DFT results

gas-phase dissociative ionization e⁻ + BH2(vinyl) → BH(vinyl) + H⁺ + 2 e⁻
functional: ωB97M-V//ωB97X-D3(BJ)
remark: not checked against measurements
Eth (thermochemical, 0 K): 17.82 eV

O⁺ fragment ion production via e⁻ + AsOBr2 → AsBr2 + O⁺ + 2e⁻ in the gas phase
functional: PBE0-D3(BJ)//ωB97X-D3(BJ)
remark: not checked against measurements
Eth (thermochemical, 0 K): 17.13 eV

O3(ads) → O2(ads) + O(ads) on Ru(0001) at an O precoverage of 9.8 nm⁻², 1.02 nm² of surface per periodic cell
functional: optB88-vdW//rev-vdW-DF2
remark: not checked against measurements; an adsorbed state may be short-lived; it may split as it lands
ΔE_rxn (species adsorbed separately): -2.14 eV

pristine surface of amorphous Al2O3, surface Al atom (bonded to 5 O; 2.4 Å below the adsorbate-free surface's top heavy atom) beside reacted AlMe2Cl (split into C2H6Al (on Al and O) and Cl (on Al)), coverage 0.90 × 10¹⁴ cm⁻²
functional: HSE06 ΔSCF on r2SCAN+rVV10 geometries
remark: its lab check passed, but had no case like this; one small patch, and a learned potential made the glass; other products may be lower
Al 2p3/2 binding energy shift relative to the substrate peak: 0.04 eV